AlN (10-10) surface, bare before adsorption, with 8.6 × 10¹⁴ Cl atoms/cm² adsorbed, surface area of 0.93 nm² per cell
functional: r²SCAN+rVV10
remark: a rebuilt layer, which a real surface needn't reach
total number of ruptured back bonds in the cell: 7

SiH3N(CH3)2 coadsorbed with a pre-existing CH3CH(CH3)O adlayer (4.4 per nm²) on Si-terminated C54-TiSi2(111), in-plane cell area 1.36 nm²
functional: optB88-vdW//rev-vdW-DF2
remark: the same calculation in rev-vdW-DF2 missed its lab check on clean surfaces; the surface itself rearranges; the layer rearranges into a lower form than its reference; an adsorbed state may be short-lived; it may split as it lands; the search may have missed a lower arrangement of the layer; it binds differently on the clean surface
change in E_ads with respect to the pristine surface (positive = less strongly bound): 0.48 eV